Computed values

Compound; Case; Theory; Remark; Result
isolated neutral Ca–Ru diatomic system; lowest electronic state found, head-on collision, by centre-of-mass energy; scalar-relativistic PBE0; not checked against measurements; "distance of closest approach r0 at E = 1000 eV 0.577 Å; distance of closest approach r0 at E = 3000 eV 0.3952 Å"
isolated neutral Cd–Cs diatomic system; lowest electronic state found, head-on collision, by centre-of-mass energy; scalar-relativistic MP2; not checked against measurements; "distance of closest approach r0 at E = 1000 eV 0.736 Å; distance of closest approach r0 at E = 3000 eV 0.530 Å"
isolated neutral Nb–In diatomic system; lowest electronic state found, head-on collision, by centre-of-mass energy; scalar-relativistic r²SCAN; not checked against measurements; "distance of closest approach r0 at E = 1 eV 2.120 Å; distance of closest approach r0 at E = 3 eV 2.002 Å; distance of closest approach r0 at E = 10 eV 1.772 Å; distance of closest approach r0 at E = 30 eV 1.505 Å; distance of closest approach r0 at E = 100 eV 1.200 Å; distance of closest approach r0 at E = 300 eV 0.937 Å"
isolated neutral C–Pt diatomic system; lowest electronic state found, head-on collision, by centre-of-mass energy; scalar-relativistic MP2; not checked against measurements; "distance of closest approach r0 at E = 300 eV 0.651 Å; distance of closest approach r0 at E = 1000 eV 0.448 Å; distance of closest approach r0 at E = 3000 eV 0.2986 Å"